Computed values

crystal; space group; case; method; remark; result
gaseous GeS; -; name: germanium monosulfide; binary-encounter-Bethe (BEB) theory on G0W0 levels//ωB97X-D3(BJ); not checked against measurements; electron energy at the peak of the ionization cross section 54 eV
anatase TiO2(001) bearing 4.7 terminal OH per nm²; -; "band of the bend of OH bonded to Ti (mixed with the torsion of OH bonded to Ti; the highest in wavenumber of 4 such; 2 modes per cell), 1.3 nm² cell"; rev-vdW-DF2; "such values missed their lab check in r2SCAN+rVV10; the real surface's full reconstruction is left out"; harmonic wavenumber (intensity-weighted mean) 984 cm-1
ferroelectric orthorhombic HfO2; -; tungsten-on-hafnium substitution, charge -1, spin 3/2, about C1 symmetry, nucleus: W with 6 O at 2.07 to 2.23 Å, part of the defect and with the most spin; DFT-HSE06; "transition-metal guests' couplings missed their lab check; much of the isotropic part may be the PAW potential's error; the PAW potential made test molecules' isotropic parts too large; the electron may be partly the host's own; the orbital term is left out, and may be large; the isotropic part lacks core polarization; in a test radical the isotropic part was over 25% off the all-electron value"; "principal ¹⁸³W hyperfine value (smallest in size) -149 MHz; principal ¹⁸³W hyperfine value (middle in size) -153 MHz; principal ¹⁸³W hyperfine value (largest in size) -160 MHz"
α-Al2O3; -; gallium-on-aluminum substitution neighboring a carbon-on-oxygen substitution, charge +1, spin 1/2, about C1 symmetry, nucleus: Al with 5 O at 1.87 to 2.01 Å and 1 C at 1.94 Å, 1.94 Å from the atom with the most spin; DD-PBE0 on HSE06 geometries; this charge is never the stable one; "quadrupole coupling eQVzz/h of ²⁷Al -12.6 MHz; net spin on the atom (in its Voronoi cell) 0.000 electrons"
amorphous indium-zinc oxide (1:5 In:Zn); -; "H atom (of a hydroxyl; nearest O at 0.974 and 2.19 Å; its O has Zn at 2.01 Å (which has 4 O), Zn at 2.10 Å (5 O), Zn at 2.11 Å (4 O)) at interstitial H (charge -1; as a hydroxyl; nearest metals Zn at 2.4 Å, Zn at 2.4 Å, Zn at 2.6 Å, Zn at 2.8 Å and In at 2.9 Å)"; LAK on r2SCAN geometries; "such values missed their lab check, which had only other elements; a learned potential made the glass; it may ionize in a larger cell; metals trap two of the electrons, and in HSE06 such forms are almost never as stable as charge +1"; "quadrupole coupling C_Q of ²H 0.274 MHz; field-gradient asymmetry η 0.03"
clean W(110); -; C atom (bonded to 2 H, C and I) of intact adsorbed EtI, coverage 0.88 per nm²; r2SCAN ΔSCF on r2SCAN+rVV10 geometries; "its lab check passed, but had no case like this; at best metastable, as a reacted form is lower"; core-level C 1s binding energy (from the Fermi level, calibrated to one measured line) 283.96 eV
amorphous indium-gallium oxide (2:1 In:Ga); -; 48 In atoms, defect-free, quenched sample 5; HSE06 on r2SCAN geometries; "such values missed their lab check, which had only other elements; a learned potential made the glass"; "mean size of the quadrupole coupling C_Q of ¹¹⁵In (over all) 202 MHz; mean size of the quadrupole coupling C_Q of ¹¹⁵In (over the 15 bonded to 5 O) 192 MHz; mean size of the quadrupole coupling C_Q of ¹¹⁵In (over the 29 bonded to 6 O) 205 MHz; mean size of the quadrupole coupling C_Q of ¹¹⁵In (over the 3 bonded to 7 O) 162 MHz"
hydroxylated monoclinic ZrO2(001), with 7.5 bridging OH per nm²; -; "band of the bend of OH bonded to Mo and two Zr (the lower in wavenumber of 2 such; one mode per cell) at the reacting site after the step O-H* + MoO2Cl2 → O-MoO2Cl* + HCl, 1.1 nm² cell"; DFT-PBEsol; "not checked against measurements; the product may have lower forms; less sure, as it couples to atoms that were held; rough, from few k-points"; infrared intensity (per cell, summed over both in-plane directions) 390 km/mol
cubic RuAl; Pm-3m, cubic; gallium diffusion by exchange with a vacancy, on Al's site, paired with a vacancy of Al; RPBE on r2SCAN geometries; "not checked against measurements; a structure wasn't relaxed in its final electronic state; an upper bound; activation energies built on it missed their lab check"; "migration barrier (in all three dimensions) 2.95 eV; top of the highest hop in which the guest moves (above the lowest guest-vacancy pair) 2.64 eV"
EtSH adsorbed on AlN(0001), with OH on three in four of the top Al atoms and H2O on the rest; -; coverage 1.00 per nm², intact; r2SCAN+rVV10; "the slab has an unscreened polarization field; the surface is metastable, as it has a lower form"; "shortest hydrogen bond (S-H···O, from the adsorbate's H to the acceptor) 2.04 Å; largest change in S-H bond length on adsorption 0.010 Å"
magnesium substituted for silicon at the (131) twin boundary in C54-structured TiSi2; -; substituting for Si 1.4 Å from the boundary plane, one solute atom per 0.73 nm², with a the shortest axis and c the longest; DFT-r2SCAN; not checked against measurements; segregation energy from a substitutional site in bulk TiSi2 (negative if bound) -0.47 eV
hexagonal Ge3N4; P6_3/m, hexagonal; β-Si3N4-type structure, in shear on (01-10) along [0001], other stresses relaxed; RPBE; -; "true shear stress (at 1.4% shear strain) 0.93 GPa; true shear stress (at 3.5% shear strain) 2.30 GPa; true shear stress (at 7% shear strain) 4.54 GPa; true shear stress (at 10.5% shear strain) 6.63 GPa; true shear stress (at 14% shear strain) 8.58 GPa; true shear stress (at 17.5% shear strain) 10.2 GPa"
O dangling bond (backed by three Hf) with Cl in place of the O near the interface of amorphous HfO2 on monolayer MoS2; -; 2.0 Å into the amorphous HfO2 from interface 1; HSE06+D3(BJ); "one site in one model; shallow levels aren't counted"; stable charge across the gap of monolayer MoS2 0.00 e
aqueous [Ca(C2H4NO2)(OH)(H2O)5]; -; "capped trigonal prismatic, singlet, ligand bound by 1 carboxyl O; ligand, in any protonation state: glycinate"; ωB97M-V/SMD//B3LYP-D4 with no outer waters; -; "HOMO energy -9.762 eV; LUMO energy (may be a diffuse state) 0.563 eV; continuum solvation energy -180.3 kJ/mol; dipole moment 7.84 D"
monoclinic InGaZnO4; P2/m, monoclinic; zinc-on-gallium antisite defect neighboring a nitrogen-on-oxygen substitution, with its cations ordered, on the O site with 2 Ga + 2 Zn neighbours at a mean 1.99 Å, net spin 2 μB at charge 0 and 1 μB at charge -1, in a metastable form at charge -1; HISS; "one charge is never the lowest (negative U); the pair isn't bound at some charges"; "mass-weighted displacement ΔQ between the charge states (0/-1) 2.50 amu^½ Å; largest displacement of an atom between the charge states (0/-1) 0.15 Å"
SiH3Cl(ads) → SiH2Cl(ads) + H(ads) on Si-terminated IrSi(011), axes b < a < c, at an Ir precoverage of 19.1 nm⁻²; -; 1.57 nm² cell; harmonic transition-state theory on optB88-vdW//rev-vdW-DF2; "the same calculation in rev-vdW-DF2 missed its lab check on clean surfaces' barriers; it may split as it lands; the saddle is mainly another motion than the bond's breaking"; "log10 of the forward rate constant in s⁻¹ (200 °C) 10.7; log10 of the forward rate constant in s⁻¹ (300 °C) 10.9; log10 of the forward rate constant in s⁻¹ (400 °C) 11.1"
4H-SiC; P63mc; interstitial C next to interstitial C, in its lowest form at each charge; DFT-r2SCAN; not checked against measurements; "relaxation volume (charge +1, Fermi level at the valence band top) 20.6 Å³; relaxation volume (charge +1, Fermi level at the conduction band bottom) 21.0 Å³; slope of the formation energy with tensile biaxial strain in the (001) plane (charge +1, Fermi level at the valence band top) -779 meV/%; slope of the formation energy with tensile strain under uniaxial stress along [100] (charge +1, Fermi level at the valence band top, minimum over orientations) -436 meV/%; slope of the formation energy with tensile strain under uniaxial stress along [100] (charge +1, Fermi level at the valence band top, maximum over orientations) -64 meV/%"
aqueous conversion of [Zr(C3H7NO2)(OH)4(H2O)] (distorted octahedral, singlet, ligand bound by 1 carboxyl O, protonated at amine N) to [Zr(C3H6NO2)(OH)3(H2O)2] (capped octahedral, singlet, ligand bound by 1 amine N and 1 carboxyl O); -; "balanced by liquid water; ligand, in any protonation state: β-alaninate"; PBE0-D3(BJ)/SMD//B3LYP-D4 with no outer waters; not checked against measurements; standard Gibbs energy change at 25 °C 19.9 kJ/mol
vacancy-compensated Gd-doped Pca2₁ HfO2, Gd on 6.25% of cation sites and vacancies on 1.56% of O sites; -; clamped to the polar phase's (111) plane at -1% biaxial strain, in its own lowest orientation, one quasi-random Hf30Gd2O63 cell; HSE06 on r2SCAN+rVV10 geometries; "not checked against measurements; 4f levels left out"; "highest filled level relative to the polar Pca21 film's (aligned at the anions) 0.00 eV; lowest empty level relative to the polar Pca21 film's (aligned at the anions) 0.00 eV"
Ru(10-10) with a terrace Cl density of 6.5 per nm²; -; etch step *RuO3 + *Cl → RuO3Cl(g) (the Ru is an adatom, and takes Cl from the terrace), 0.92 nm² cell; r2SCAN+rVV10; "r2SCAN+rVV10's magnetism here may be an artefact; the open-shell product is less sure"; zero-point correction to the reaction energy (to the separated products) -0.03 eV
polar orthorhombic (Pca21) ZrO2 with Y on 6.25% of the cation sites and Mo on 3.12% of the cation sites; -; stress-free, one quasi-random Zr29Y2MoO64 cell, single domain, axis 1 the long one and 3 along the polarization as counted from fluorite; DFT-PBEsol; not checked against measurements; "elastic constant C44 78 GPa; elastic constant C55 78 GPa; elastic constant C66 113 GPa"
SnSSe over HfSe2 (Se, Sn and S planes from the bottom up) under AbC AbC-to-AbC BcA sliding; -; sites lettered from the bottom, anions in capitals, strained to a common lattice; optB86b-vdW; "not checked against measurements; sensitive to the choice of valence shells"; "interlayer binding energy (in AbC AbC stacking) 21.60 meV/Å²; sliding barrier (out of AbC AbC stacking) 24.01 meV per unit cell; sliding barrier per area (out of AbC AbC stacking) 1.982 meV/Å²; sliding barrier (out of AbC BcA stacking) 7.27 meV per unit cell; peak interlayer shear stress (out of AbC AbC stacking) 390 MPa"
the product complex of the gas-phase protolysis NiCp(NO) + HI → NiI(NO) + CpH; -; singlet; ωB97X-D3(BJ); spin-contaminated; "Ni-C distance (bond that the reaction breaks) 2.09 Å; Ni-C Mayer bond order (bond that the reaction breaks) 1.02; H-I distance (bond that the reaction breaks) 3.24 Å; H-I Mayer bond order (bond that the reaction breaks) 0.00; Ni-I distance (bond that the reaction forms) 2.45 Å; Ni-I Mayer bond order (bond that the reaction forms) 0.88"
layered hexagonal phase of Al0.75Sc0.25N with hafnium on 6.25% of the cation sites and a compensating cation-vacancy concentration of 2.08% of those sites, constrained to stay flat; -; clamped to the wurtzite phase's (0001) plane at +2% biaxial strain, one quasi-random Al32Sc12Hf3N48 cell; DFT-r2SCAN; not checked against measurements; "lattice constant a 3.342 Å; lattice constant c 4.416 Å"
H3PO4 attack on a Sn(OH)3-OSn(OH)3 cluster representing SnO2 with Sn–O bond rupture in aqueous medium; -; 2 further explicit waters, etchant at 1 mol/L, a path on which the metal first binds the new group; ωB97M-V/C-PCM//B3LYP-D4; "this method missed its lab check; no saddle was found, so a constrained structure stands in for it; includes the metal's uptake of water; the metal may hold too few waters; forms with a further bridge, which can be much lower, were left out"; "Gibbs energy of the second transition state relative to the separated reactants (Sn-O forms, 25 °C) -97.5 kJ/mol; Gibbs energy of the third transition state relative to the separated reactants (Sn-O breaks, 25 °C) -63.6 kJ/mol"
bilayer of WSiGeN4 (N-Ge-N-W-N-Si-N from the bottom) on MoSi2N4 in AbBcBbA CaAbAaC stacking; -; sites lettered from the bottom, anions in capitals, strained to a common lattice; HSE06 on r2SCAN+rVV10 geometries; not checked against measurements; calculated band gap 2.1 eV
a Si dangling bond (backed by three C) with added Cl near the interface of SiO2 on the polar faces of 4H-SiC (model 3); -; 0.7 Å into the 4H-SiC from interface 1, the Si face, (0001), of 4H-SiC against SiO2; DFT-r2SCAN; "one site in one model; the site was built around H, so may be tight; a lower structure may be missing; its depth differs with its charge; not checked against measurements"; "binding energy (positive if bound) relative to a free Cl atom (charge 0 before and after) 4.55 eV; binding energy (positive if bound) relative to a free Cl atom (Fermi level at the VBM of 4H-SiC) 3.48 eV; binding energy (positive if bound) relative to a free Cl atom (Fermi level at mid-gap of 4H-SiC) 4.55 eV; binding energy (positive if bound) relative to a free Cl atom (Fermi level at the CBM of 4H-SiC) 4.39 eV"
cubic Y2O3; -; oxygen vacancy defect neighboring a silicon-on-yttrium substitution, charge +2, C1 symmetry; RPBE at r2SCAN's lattice; -; mean distance from Si to 4 O neighbours (for the defect's Si) 1.698 Å
hydroxylated hexagonal La2O3(0001), with 10.0 OH per nm²; -; "C atom (in C7H12NOZr; bonded to H, 2 C and Zr; one of 5 alike) of the adsorbed product of the step O-Zr(C5H5)(NMe2)2* + H2O → O-Zr(C5H5)(NMe2)(OH)* + HNMe2 (earlier: ZrCp(NMe2)3 binds at O-H and loses NMe2 as HNMe2), coverage 0.83 per nm²"; r2SCAN ΔSCF on r2SCAN+rVV10 geometries; "its lab check passed, but had no case like this; one of several forms of this termination; the surface is metastable, as it has a lower form; the product may have lower forms; a little less sure, as it converged slowly"; core-level C 1s binding energy (from the vacuum level of the adsorbate-free surface, calibrated to one measured line) 288.12 eV
HfZrO4; Pc; S on O's site, polar orthorhombic phase, Hf and Zr in alternate (001) planes, charge +3, spin 1/2, on the O site with 2 Hf and 1 Zr at a mean 2.11 Å, about C1 symmetry, nucleus: Hf with 7 O at 2.06 to 2.35 Å and 1 S at 2.97 Å, 2.97 Å from the atom with the most spin; DD-PBE0 on HSE06 geometries; this charge is never the stable one; net spin on the atom (in its Voronoi cell) 0.001 electrons
V_O–N complex near the a-SiO2/a-InGaZnO4 interface; -; 1.2 Å into the amorphous InGaZnO4 from interface 2; TASK; "one site in one model; shallow levels aren't counted; the defect moves or rebonds away from this site; includes a wider rearrangement of the stack; a more oxidized form may be more stable; a charge that is stable in HSE06 wasn't tried in r2SCAN"; stable charge with the Fermi level at the VBM of amorphous InGaZnO4 5 e
amorphous Ga2O3; -; "Ga atom (with a share of the trapped electrons; neighbours O at 1.91, 1.91 and 1.92 Å; nearest metal Ga at 2.53 Å; 1.49 Å from the defect) at an O vacancy with one H 3.0 Å away (charge -1; as H on metal; the missing O was bonded to 3 Ga; the metals nearest to the vacant site are Ga at 1.5 Å, Ga at 1.8 Å, Ga at 2.3 Å, Ga at 3.2 Å and Ga at 3.5 Å)"; HSE06 on r2SCAN geometries; "such values missed their lab check; a learned potential made the glass; metals trap two of the electrons"; "quadrupole coupling C_Q of ⁷¹Ga -25.1 MHz; field-gradient asymmetry η 0.20"